## OsAl [Pm-3m]
RPBE results
a: 3.0334 angstrom
experiment: a = 3 Å (CsCl type, 298 K)

## amorphous In-Zn-O with In:Zn = 1:1, Zn atom (bonded to 4 O; 2.42 Å from the defect) at interstitial H (charge -1; as H on metal; nearest metals Zn at 1.6 Å, In at 1.9 Å, Zn at 2.4 Å, Zn at 2.7 Å and In at 2.8 Å)
r²SCAN results
remark: such values missed their lab check; a learned potential made the glass; usually not the lowest form at this charge
⁶⁷Zn quadrupole coupling C_Q (eQV_zz/h): 26.8 MHz
electric field gradient asymmetry parameter: 0.64

## bare Mo(110) slab, bis(acetylacetonato)dioxomolybdenum adsorbed on a full inhibitor layer of (dimethylamino)trimethylsilane (bound by SiMe3(NMe2) → SiC5H14N* + ½ H2; 2.0 per nm²), less one molecule per cell,, 1.54 nm² cell
rev-vdW-DF2//r²SCAN+rVV10 results
remark: not checked against measurements; its electronic state is in doubt
adsorption energy of the intact molecule, negative when bound: -5.10 eV

## D022 Al3Ti(112) with 8.2 O atoms per nm², deposited at random and annealed, mean of 2 samples, 110 Å² surface cell
LAK + Boltzmann transport results
remark: the same calculation in r2SCAN missed its lab check on pure metals
diffusivity of surface scattering, 1 - p (0 if perfectly specular): 0.938
thickness-normalized surface resistivity contribution, Δρ·t per surface, thick film, current-direction average: 23.69 μΩ cm nm
surface-scattering contribution to the resistivity–thickness product per surface, thick-film limit, current along [11-1]: 29.21 μΩ cm nm
surface-scattering contribution to the resistivity–thickness product per surface, thick-film limit, current along [1-10]: 18.19 μΩ cm nm

## third transition state in the aqueous cleavage of the Si-O bond of Si(OH)3-OZr(OH)3 (a cluster model of a silicate of Zr) by HF2⁻, 3 further explicit waters, etchant at 1 mol/L, associative path; at this point: Si-O breaks
ωB97M-V/SMD//B3LYP-D4 results
Si-O WBO (bond to leaving group): 0.23
central Si atomic charge (IAO): 1.93 e
IAO charge q(O) of the leaving atom: -0.85 e

## unmodified copper (100), ordered monolayer of the alkyne C20H38 (R-C≡CH → RCC* + ½ H2, R = octadecyl), 3.94 molecules per nm², 1 per cell
optB88-vdW on rev-vdW-DF2 geometries results
remark: this kind of calculation missed its lab check; such changes were mostly too negative; noisy by about 0.05 eV
ΔΦ: -1.58 eV

## gas-phase reaction MoCl5 + HOSiH2OSiH2OH → Mo(OSiH2OSiH2OH)Cl4 + HCl, second reactant: a molecular model of a pair of neighbouring silanols; surface modeled: silica
transition-state theory with Eckart tunneling on r²SCAN-D4//ωB97X-D3(BJ) results
remark: not checked against measurements; a proton relay through the neighboring OH wasn't searched, and can be far lower
log10 k_HPL at 100 °C (k in cm³/molecule/s): -14.9
log10 k_HPL at 200 °C (k in cm³/molecule/s): -15.2
log10 k_HPL at 300 °C (k in cm³/molecule/s): -15.4
log10 k_HPL at 400 °C (k in cm³/molecule/s): -15.5

## GaMe3 adsorbed on diamond(100)-(2×1), with one H on each dimer atom, coverage 0.99 per nm², intact
r²SCAN+rVV10 results
net Bader charge of the adsorbate: -0.01 e
adsorption-induced change in vacuum level, ΔE_vac: 0.05 eV

## near-interfacial oxygen vacancy in the GeO2/Ge(001) system, 2.5 Å into the amorphous GeO2 from interface 2, at a site bonded to 2 Ge
HSE06 results
remark: one site in one model
total spin magnetisation in charge state +1: 1 Bohr magnetons
d_min(Ge–Ge) across the vacancy, q = +1: 4.61 angstrom
largest atomic Hirshfeld spin population, on Ge, charge state +1: 0.55 Bohr magnetons

## Al [Fm-3m], O-O pair (interstitial O), 108-site supercell, 3.35 Å apart, sharing no host neighbours, each O beside 4 Al
PBEsol on rescaled r²SCAN geometries results
remark: not checked against measurements; takes r2SCAN's k-mesh correction, which is too large for this functional; may not be converged with the k-mesh
binding energy Eb (positive values indicate an attractive interaction): 0.039 eV

## gas-phase reaction SiCl3OH → SiCl2O + HCl
ωB97M-V results
remark: this method missed its lab check on main-group barriers; the saddle lies below the separated products
transition-state enthalpy relative to reactants at 298 K, one step: 250.8 kJ mol⁻¹
ΔS‡ at 298 K and 1 bar for one step: -1 J/(mol K)

## c-indium oxide, As atom occupying an O lattice site, charge +1, As relaxed off the site, no free-carrier scattering, 1e20 defects/cm³
HSE06 (partly with r²SCAN force constants) + T-matrix and Boltzmann transport results
remark: the same calculation in r2SCAN missed its lab check on dopants that give free carriers; the defect's scattering is probably a little low
drop in κ_lat at room temperature: 26 %
excess thermal resistivity at room temperature: 27 m K/kW

## surface reaction Mo(NH)F2(ads) → MoF2(ads) + NH(ads) on Mo/N-terminated β-Mo2N(001)
harmonic transition-state theory on r²SCAN+rVV10//rev-vdW-DF2 results
remark: the same calculation in rev-vdW-DF2 missed its lab check on barriers
log10(kf/s⁻¹) at 200 °C: 0.1
log10(kf/s⁻¹) at 300 °C: 2.5
log10(kf/s⁻¹) at 400 °C: 4.1
log10 of the backward rate constant in site⁻¹ s⁻¹ at 300 °C and unit coverages: 4.9

## second transition state in the aqueous cleavage of the Si-N bond of Si(NH2)2(OH)-NHSiH3 (a cluster model of silicon nitride) by H2O2 (keeping its O-O bond), 3 further explicit waters, etchant at 1 mol/L, associative path; at this point: H transfer
ωB97M-V/SMD//B3LYP-D4 results
Si-N WBO (bond to leaving group): 0.53
central Si atomic charge (IAO): 1.76 e
IAO charge q(N) of the leaving atom: -1.06 e

## amorphous In-Ga-Zn oxide (In:Ga:Zn = 1:1:2), O atom (of a hydroxyl; neighbours Zn at 2.06 Å (which has 5 O), Zn at 2.12 Å (5 O), In at 2.20 Å (5 O); H at 0.995 Å; 1.0 Å from the defect) at interstitial H (charge -1; as a hydroxyl; nearest metals In at 2.5 Å, In at 2.6 Å, Zn at 2.6 Å, Zn at 2.8 Å and In at 2.9 Å)
HSE06 ΔSCF on r²SCAN geometries results
remark: a learned potential made the glass; metals trap two of the electrons, and in HSE06 such forms are almost never as stable as charge +1; without the cell's charged background, about 0.2 eV higher per unit of positive charge
O 1s core-level binding energy shift relative to the O average in the defect-free film: 0.39 eV

## one O atom on free-standing monolayer h-BN with a single N vacancy, the relaxed defect's two sides differ, and one is called the upper, where it lands from below
RPBE-D3(0) on r²SCAN+rVV10 geometries results
net spin magnetic moment μs: 1 Bohr magnetons